Computed values

Compound, System, Method, Remark, Result
O vacancy close to the Si(110)/SiO2 interface, "z = 5.5 Å into a-SiO2 (z = 0 at interface 2), bonding neighbors: 2 Si", TASK, one site in one model; one charge is only metastable; the same calculation in HSE06 missed its lab check, (+1/0) charge transition level above the Si VBM -1.93 eV
Cu(110) slab with a single Pt-for-Cu substitution at 1.2 Å depth, -, r2SCAN+rVV10 on rescaled rev-vdW-DF2 geometries, the same calculation in rev-vdW-DF2 missed its lab check on pure metals, Pt_Cu defect formation energy with chemical potentials from solid Pt and solid Cu -0.71 eV; segregation energy relative to the equivalent site 3.7 Å below the surface (negative if this site is favored) -0.06 eV
reaction Ru(EtCp)(dmpd)* → Ru(EtCp)* + dmpd* on Ru(10-15), "dmpd: 2,4-dimethylpentadienyl", RPBE//rev-vdW-DF2, this method puts whole depositions too far uphill, energy of reaction with all species adsorbed separately -2.02 eV
gas-phase dissociative ionization e⁻ + GaCl2(dmp) → GaCl(dmp) + Cl⁺ + 2 e⁻, dmp: 3-dimethylaminopropyl, PBE0-D3(BJ)//ωB97X-D3(BJ), not checked against measurements, thermochemical threshold at 0 K 17.59 eV
gaseous HfI(NMe2)3, name: tris(dimethylamido)iodohafnium, B2GP-PLYP-D3(BJ)//ωB97X-D3(BJ), not checked against measurements; the ion is at best metastable; a dipole-bound anion wouldn't show in this basis, electron affinity (adiabatic) -0.33 eV
single Mo adatom on the W(211) surface, -, transition-state theory on r2SCAN+rVV10 with PBEsol's prefactor, this method missed its lab check on barriers; the program warned about an electronic state; the slab's magnetism may be an artefact, hopping rate per path in the second easiest direction at 25 °C 3.4e-35 s⁻¹; hopping rate per path in the second easiest direction at 100 °C 8.8e-26 s⁻¹; hopping rate per path in the second easiest direction at 250 °C 4.6e-15 s⁻¹; hopping rate per path in the second easiest direction at 400 °C 4.1e-09 s⁻¹
the reaction Ti(N(CH3)2)2Cl2* → Ti(N(CH3)2)Cl2* + N(CH3)2* on Al-terminated Al3Ti(110), -, rev-vdW-DF2, this method puts whole depositions too far uphill, energy of reaction with all species adsorbed separately -0.13 eV
Si–Si bond cleavage by aqueous OH⁻ at the (100)-like SiH(OH)-Si edge site of the H-terminated Si10 cage cluster, "3 added explicit waters, c(etchant) = 1 mol/L, along the associative path", PBE0-D3(BJ)/SMD//B3LYP-D4, this method missed its lab check; the change with temperature is unreliable, log10 of the Eyring rate constant per bond (s⁻¹) at 80 °C and 1 M etchant 2.9
alpha-quartz SiO2, "Si-site P paired with Si-site Mg, charge 0, spin 1/2, about C1 symmetry, nucleus: Mg with 4 O at 1.83 to 1.99 Å, part of the defect, 1.99 Å from the atom with the most spin", r2SCAN on HSE06 geometries, "HSE06, which gave the structure, may spread the hole too far; the isotropic part lacks core polarization", isotropic hyperfine constant a(²⁵Mg) 3.63 MHz; axial component b of the ²⁵Mg hyperfine tensor (A∥ = A_iso + 2b) -0.11 MHz
gas-phase reaction Y(iPr-fmd)3 + NH3 → Y(NH2)(iPr-fmd)2 + HiPr-fmd, "iPr-fmd: N,N'-diisopropylformamidinato", ωB97M-V//PBE0-D3(BJ), not checked against measurements; the saddle lies below the separated products; the barrier from the reactants' complex may be much higher, "enthalpy of activation at 298 K (one step, relative to separated reactants) 5.6 kJ mol⁻¹; single-step activation free energy from separated reactants at 298 K and 1 bar 50 kJ mol⁻¹; single-step activation free energy from separated reactants at 500 K and 1 bar 79 kJ mol⁻¹; single-step activation free energy from separated reactants at 700 K and 1 bar 107 kJ mol⁻¹"
clean Si(111)-2×2 with adatoms, "band of the Si-Si stretch of SiH3 bonded to Si (mixed with the motion of the slab's own bonds; 2 modes per cell) at the reacting site after the step Si2H6(g) → SiH3* + SiH3* (at an adatom and the nearest rest atom (bare Si and bare Si)), 1.5 nm² cell", r2SCAN+rVV10, "the product may have lower forms; less sure, as it couples to atoms that were held", fraction of the band's vibrational character from the assigned motion 71 %
interstitial H near the Si(001)/Si4O5N2 interface, "0.9 Å on the Si side of interface 2, coordinated by 1 N at charge +1 and by 1 Si at charge -1", HISS, one site in one model; one charge is only metastable; the same calculation in HSE06 missed its lab check, (+1/0) charge transition level above the Si VBM 1.52 eV
wurtzite-type AlN with lanthanum substituted on 16.7% of the cation sites, "(0001) film, 0% biaxial strain, one Al40La8N48 SQS", PBEsol, not checked against measurements, lattice parameter a 3.251 Å; lattice parameter c 5.186 Å
amorphous indium gallium zinc oxide with an atomic ratio of In:Ga:Zn = 2:2:1, "O atom (bonded to 1 In, 1 Ga and 2 Zn; 3.87 Å from the defect) at interstitial H (charge +1; as a hydroxyl; nearest metals Ga at 2.5 Å, Ga at 2.5 Å, In at 2.6 Å, Ga at 2.7 Å and In at 3.1 Å)", HSE06 on r2SCAN geometries, such values missed their lab check; a learned potential made the glass, NQCC C_Q for ¹⁷O 2.03 MHz
amorphous SiCN:H dielectric whose H atomic fraction is 21% (represented by Si46N32C26H28), "one H2O molecule, bottleneck of one cell, ring = 9 Si + 4 C + 5 N, d(bottleneck center–nearest atom) = 1.68 Å in the unperturbed host, guest–host d_min = 1.52 Å for H···N", r2SCAN on r2SCAN+rVV10 geometries, "not checked against measurements; the glass is a bond-switching model; for the intact gas, which may also react with the glass", "permeation activation energy EP (maximum along the most favorable pathway through the glass, measured from the free gas) 0.83 eV; migration barrier from the lowest-energy site to the highest saddle point on the most favorable path through the glass 1.37 eV"
the aqueous cleavage of the Ge-Si bond of Ge(SiH3)(OH)2-SiH3 (a cluster model of SiGe) by HO2⁻ (keeping its O-O bond), "3 further explicit waters, etchant at 1 mol/L, associative path", PBE0-D3(BJ)/SMD//B3LYP-D4, this method missed its lab check; ωB97M-V's barriers for Ge and SiGe are far above those from measured etch rates, Gibbs energy of activation at 25 °C taken as the largest increase from the reactants or any preceding minimum 90.8 kJ mol⁻¹; log10 of the Eyring rate constant per bond (s⁻¹) at 25 °C and 1 M etchant -3.1